Crystal  Space group  Case  Functional  Remark  Result
hcp Ni  P63/mmc  (10-11) surface, 7.5 Å film  PBEsol+DMFT  -  long-time d-shell moment in the paramagnet (maximum over sites) 0.627 Bohr magnetons; largest unscreened (instantaneous) d-shell local moment 1.044 Bohr magnetons; m*/m_band 3.262
cubic triiron aluminide  Fm-3m  Li(Al), 1 out of 8  PBEsol+DMFT  -  long-time d-shell moment in the paramagnet (maximum over sites) 2.199 Bohr magnetons; largest unscreened (instantaneous) d-shell local moment 2.532 Bohr magnetons
rhombohedral Ti2W2C3  R3m  Hf(Ti) (3-fold site), 1 out of 8  PBEsol+DMFT  -  long-time d-shell moment in the paramagnet (maximum over sites) 0.113 Bohr magnetons; largest unscreened (instantaneous) d-shell local moment 1.537 Bohr magnetons
tetragonal VNiGa  I4mm  neutral Ni(V), supercell size: 27 atoms  PBEsol+DMFT  -  long-time d-shell moment in the paramagnet (maximum over sites) 0.441 Bohr magnetons; largest unscreened (instantaneous) d-shell local moment 1.954 Bohr magnetons
GdCrO4  -  (110) film, about 10 Å thick, with S for the outermost O  PBEsol+DMFT  -  long-time d-shell moment in the paramagnet (maximum over sites) 1.768 Bohr magnetons; largest unscreened (instantaneous) d-shell local moment 2.208 Bohr magnetons
rhombohedral gallium monosulfide  R-3m  Ti(Ga), with 25% titanium  PBEsol+DMFT  -  long-time d-shell moment in the paramagnet (maximum over sites) 0.174 Bohr magnetons; largest unscreened (instantaneous) d-shell local moment 1.522 Bohr magnetons
wurtzite-stannite copper zinc silicon selenide  -  Cr(Si), 1 out of 4  PBEsol+DMFT  -  long-time d-shell moment in the paramagnet (maximum over sites) 2.935 Bohr magnetons; largest unscreened (instantaneous) d-shell local moment 3.259 Bohr magnetons
rhombohedral MgNi4O8  R-3m  N(O) (3-fold site), 1 out of 16  PBEsol+DMFT  not the ground state  long-time d-shell moment in the paramagnet (maximum over sites) 1.813 Bohr magnetons; largest unscreened (instantaneous) d-shell local moment 1.869 Bohr magnetons
tetragonal YFePd6  P4/mmm  Sr(Y), 1 out of 4  PBEsol+DMFT  -  long-time d-shell moment in the paramagnet (maximum over sites) 3.036 Bohr magnetons; largest unscreened (instantaneous) d-shell local moment 3.138 Bohr magnetons
trigonal BaRu2O6  P-31m  Cl(O), with 5.56% chlorine  PBEsol+DMFT  -  long-time d-shell moment in the paramagnet (maximum over sites) 1.070 Bohr magnetons; largest unscreened (instantaneous) d-shell local moment 1.954 Bohr magnetons
tetragonal NbMoO4  I-4m2  neutral V(Nb), supercell size: 30 atoms  PBEsol+DMFT  -  long-time d-shell moment in the paramagnet (maximum over sites) 0.476 Bohr magnetons; largest unscreened (instantaneous) d-shell local moment 1.654 Bohr magnetons
cubic Y2RhPd  Fm-3m  -  PBEsol+DMFT  -  long-time d-shell moment in the paramagnet (maximum over sites) 0.058 Bohr magnetons; largest unscreened (instantaneous) d-shell local moment 1.177 Bohr magnetons; m*/m_band 1.037
hexagonal ordered W0.5Mo0.5Se2  P-6m2  -  PBEsol+DMFT  -  long-time d-shell moment in the paramagnet (maximum over sites) 0.000 Bohr magnetons; largest unscreened (instantaneous) d-shell local moment 1.761 Bohr magnetons
tetragonal Co2HfSi2  I4/mmm  Cu(Si), 1 out of 10  PBEsol+DMFT  -  long-time d-shell moment in the paramagnet (maximum over sites) 0.118 Bohr magnetons; largest unscreened (instantaneous) d-shell local moment 1.370 Bohr magnetons
tetragonal Ir2NiO6  P42/mnm  -  PBEsol+DMFT  -  long-time d-shell moment in the paramagnet (maximum over sites) 1.102 Bohr magnetons; largest unscreened (instantaneous) d-shell local moment 1.534 Bohr magnetons; m*/m_band 2.130
tetragonal manganese mononitride  I4/mmm  S(N), 1 out of 16  PBEsol+DMFT  -  long-time d-shell moment in the paramagnet (maximum over sites) 3.565 Bohr magnetons; largest unscreened (instantaneous) d-shell local moment 3.769 Bohr magnetons
monoclinic Y2Ni2Si  C2/m  -  PBEsol+DMFT  -  long-time d-shell moment in the paramagnet (maximum over sites) 0.047 Bohr magnetons; largest unscreened (instantaneous) d-shell local moment 0.998 Bohr magnetons; m*/m_band 1.094
orthorhombic Sr3V2O5H2  Immm  -  PBEsol+DMFT  not the ground state  long-time d-shell moment in the paramagnet (maximum over sites) 1.930 Bohr magnetons; largest unscreened (instantaneous) d-shell local moment 2.210 Bohr magnetons
Y2Mo2O7 pyrochlore  -  -  PBEsol+DMFT  -  long-time d-shell moment in the paramagnet (maximum over sites) 1.672 Bohr magnetons; largest unscreened (instantaneous) d-shell local moment 2.146 Bohr magnetons
trigonal Ru2Co3  P3m1  Ni(Ru) (site 4 of 4), with 25% nickel  PBEsol+DMFT  -  long-time d-shell moment in the paramagnet (maximum over sites) 0.859 Bohr magnetons; largest unscreened (instantaneous) d-shell local moment 1.664 Bohr magnetons
hexagonal Rh3Co7  P-6m2  -  PBEsol+DMFT  -  long-time d-shell moment in the paramagnet (maximum over sites) 0.909 Bohr magnetons; largest unscreened (instantaneous) d-shell local moment 1.686 Bohr magnetons
rhombohedral Na2MnTeO6  R3  N(O) (3-fold site), 1 out of 24  PBEsol+DMFT  -  long-time d-shell moment in the paramagnet (maximum over sites) 2.982 Bohr magnetons; largest unscreened (instantaneous) d-shell local moment 3.180 Bohr magnetons
MnRh3Pt  P21/m  (010) surface, 7.6 Å film  PBEsol+DMFT  not the ground state  long-time d-shell moment in the paramagnet (maximum over sites) 4.004 Bohr magnetons; largest unscreened (instantaneous) d-shell local moment 4.098 Bohr magnetons
tetragonal Co2Pt2NiAl(110) surface  P4mm  3.8-Å-thick slab  PBEsol+DMFT  -  long-time d-shell moment in the paramagnet (maximum over sites) 1.887 Bohr magnetons; largest unscreened (instantaneous) d-shell local moment 2.010 Bohr magnetons